We ran AM05 on tetragonal Al2BaO6Sn (P4/mmm, no. 123) (at 1.5 gigapascals) (remark: doubtful) and found that its electronic DOS in a window of about ±0.2 eV centered on the Fermi energy is 0.211 states/eV per atom.
We ran PBE+D3 on Sb2Te (P4/nmm) and found that its electronic DOS in a window of about ±0.2 eV centered on the Fermi energy is 0.486 states/eV per atom.
When cubic TiC (titanium carbide) (Fm-3m, no. 225) (constrained to the HfC lattice) is calculated with GGA-PBE, the electronic DOS in a window of about ±0.2 eV centered on the Fermi energy is 0.177 states/eV per atom and the average Fermi velocity is 5.295 10⁵ m/s.
We ran GFN1-xTB (tight binding) on Si3C (P-4m2) (+3.6% biaxial strain in the (001) plane, other dimensions held) and found that its electronic DOS in a window of about ±0.2 eV centered on the Fermi energy is 0.103 states/eV per atom, its strain energy Es is 34.84 meV per atom and its mean biaxial stress (tension positive) is 9.012 GPa.
We ran DFT-LDA on hexagonal InTe (indium monotelluride) (P63/mmc, no. 194) and found that its electronic DOS in a window of about ±0.2 eV centered on the Fermi energy is 0.306 states/eV per atom, its average Fermi velocity is 8.510 10⁵ m/s, its VRH shear modulus G is 24.95 GPa, its isotropic Young's modulus in the Voigt–Reuss–Hill (VRH) scheme is 64.21 GPa, its energy per atom referenced to the R3m structure is 0.04 meV per atom and its Poisson's ratio (Voigt–Reuss–Hill average) is 0.287.
When hexagonal BCV (P-6m2, no. 187) (constrained to the MoBC lattice) is calculated with GGA-PBEsol, the electronic DOS in a window of about ±0.2 eV centered on the Fermi energy is 0.687 states/eV per atom and the average Fermi velocity is 3.431 10⁵ m/s.
When trigonal HfMoN2 (P-3m1, no. 164) is calculated with r²SCAN (remark: doubtful), the electronic DOS in a window of about ±0.2 eV centered on the Fermi energy is 0.255 states/eV per atom and the average Fermi velocity is 3.691 10⁵ m/s.
When a nanosheet of NbSe2 (niobium diselenide) (+2.4% in-plane biaxial strain) is calculated with GFN1-xTB (tight binding), the electronic DOS in a window of about ±0.2 eV centered on the Fermi energy is 1.609 states/eV per atom, the strain energy Es is 6.563 meV per atom and the avg. in-plane σ2D (tension > 0) is 1.323 N/m.
We ran GGA-PBE on orthorhombic GeMoSiZr (Pmmm, no. 47) (at 3 gigapascals) and found that its electronic DOS in a window of about ±0.2 eV centered on the Fermi energy is 0.564 states/eV per atom and its average Fermi velocity is 5.376 10⁵ m/s.
We ran optB88-vdW on HfTiVTe6 (P3m1) (on the lattice of HfZrVTe6) and found that its electronic DOS in a window of about ±0.2 eV centered on the Fermi energy is 0.534 states/eV per atom, its spin polarisation of the electronic states near the Fermi level is 42.02 % and its highest spin magnetic moment among all atomic sites is 1.597 μB.
When fcc niobium is calculated with r²SCAN (remark: doubtful), the electronic DOS in a window of about ±0.2 eV centered on the Fermi energy is 1.365 states/eV per atom.
We ran PBE+U on tetragonal K2MoSe6Zr (P4/mmm, no. 123) (at 6 gigapascals) and found that its electronic DOS in a window of about ±0.2 eV centered on the Fermi energy is 0.600 states/eV per atom.
When rhombohedral ordered Hf0.8Zr0.2N (R-3m, no. 166) (-1.5% equibiaxial strain in (0001)) is calculated with GGA-PBEsol, the electronic DOS in a window of about ±0.2 eV centered on the Fermi energy is 0.310 states/eV per atom, the strain energy Es is 8.059 meV per atom and the mean biaxial stress (tension positive) is -7.520 GPa.
We ran DFT-LDA on cubic AuLiSnZn (F-43m, no. 216) and found that its electronic DOS in a window of about ±0.2 eV centered on the Fermi energy is 0.228 states/eV per atom.
We ran GGA-PBE on monoclinic Ag2Cu3InSn2 (Pm, no. 6) (applied [001]–[010] shear of +4.5%) and found that its electronic DOS in a window of about ±0.2 eV centered on the Fermi energy is 0.349 states/eV per atom, its strain energy Es is 3.067 meV per atom and its stress in shear is 1.097 GPa.
When trigonal ordered Ga0.5Sc0.5BN2 (P3m1, no. 156) (constrained to the GaAlB2N4 lattice) is calculated with GGA-PBE, the electronic DOS in a window of about ±0.2 eV centered on the Fermi energy is 0.458 states/eV per atom.
When AgIn2 (I4/mmm) (started as Fmmm) is calculated with rev-vdW-DF2, the electronic DOS in a window of about ±0.2 eV centered on the Fermi energy is 0.432 states/eV per atom, the average Fermi velocity is 11.51 10⁵ m/s and the energy per atom referenced to the I4/mmm structure is 0.00 meV per atom.
When MgAgZnSb (F-43m) is calculated with GGA-PBE, the electronic DOS in a window of about ±0.2 eV centered on the Fermi energy is 0.338 states/eV per atom and the average Fermi velocity is 9.344 10⁵ m/s.
When hexagonal AsLuSe2Te2 (P-6m2, no. 187) is calculated with GGA-PBE, the electronic DOS in a window of about ±0.2 eV centered on the Fermi energy is 0.735 states/eV per atom.
We ran LDA (VWN) on D022 titanium trialuminide (I4/mmm, no. 139) and found that its electronic DOS in a window of about ±0.2 eV centered on the Fermi energy is 0.442 states/eV per atom and its average Fermi velocity is 4.533 10⁵ m/s.
We ran GGA-PBEsol on a nanosheet of S4TaW (+1.5% in-plane uniaxial strain perpendicular to the shortest lattice vector) and found that its electronic DOS in a window of about ±0.2 eV centered on the Fermi energy is 0.400 states/eV per atom, its strain energy Es is 2.529 meV per atom and its uniaxial stress (tension positive) is 1.855 N/m.
When IrCo2Ni (P3m1) is calculated with GGA-PBE, the electronic DOS in a window of about ±0.2 eV centered on the Fermi energy is 1.305 states/eV per atom, the spin polarisation of the electronic states near the Fermi level is -24.73 % and the highest spin magnetic moment among all atomic sites is 1.742 μB.
When TlGaBi2 (P4/mmm) is calculated with LAK, the electronic DOS in a window of about ±0.2 eV centered on the Fermi energy is 0.456 states/eV per atom.
When orthorhombic PtSi2Zr (Pmn21, no. 31) is calculated with GGA-PBEsol, the electronic DOS in a window of about ±0.2 eV centered on the Fermi energy is 0.277 states/eV per atom.
When orthorhombic O3PbRuSe (Amm2, no. 38) is calculated with GGA-PBEsol, the electronic DOS in a window of about ±0.2 eV centered on the Fermi energy is 0.648 states/eV per atom, the spin polarisation of the electronic states near the Fermi level is 13.28 % and the highest spin magnetic moment among all atomic sites is 0.732 μB.
We ran GGA-PBE on tetragonal O6RuSr2Ta (P4/mmm, no. 123) and found that its electronic DOS in a window of about ±0.2 eV centered on the Fermi energy is 0.259 states/eV per atom and its highest spin magnetic moment among all atomic sites is 0.805 μB.
We ran GGA-PBEsol on CoNi3Si4 (R3) (-1.5% biaxial strain in the (0001) plane) and found that its electronic DOS in a window of about ±0.2 eV centered on the Fermi energy is 0.269 states/eV per atom, its strain energy Es is 5.547 meV per atom and its mean biaxial stress (tension positive) is -5.474 GPa.
When tetragonal O2PbSeSn (I4mm, no. 107) (at 9 gigapascals) is calculated with GGA-PBEsol, the electronic DOS in a window of about ±0.2 eV centered on the Fermi energy is 0.296 states/eV per atom.
We ran GGA-PBE on orthorhombic Al3Cu2Rh (Fmm2, no. 42) and found that its electronic DOS in a window of about ±0.2 eV centered on the Fermi energy is 0.382 states/eV per atom.
When rhombohedral Al4P3 (R-3m, no. 166) is calculated with DFT-LDA (remark: doubtful), the electronic DOS in a window of about ±0.2 eV centered on the Fermi energy is 0.221 states/eV per atom.
Measurements on CoPd3 (phase not stated) at ambient pressure find an ordered moment of 1.92 μB (for Co, neutron diffraction). We ran r²SCAN on CoPd3 (P4/mmm) (at 4 GPa) and found that its electronic DOS in a window of about ±0.2 eV centered on the Fermi energy is 0.801 states/eV per atom, its average Fermi velocity is 3.768 10⁵ m/s, its spin polarisation of the electronic states near the Fermi level is -60.67 % and its highest spin magnetic moment among all atomic sites is 2.274 μB.
We ran GGA-PBE on BaSrIrO4 (I4mm) (-4.5% uniaxial strain along [100]) and found that its electronic DOS in a window of about ±0.2 eV centered on the Fermi energy is 0.322 states/eV per atom and its uniaxial stress (tension positive) is -6.781 GPa.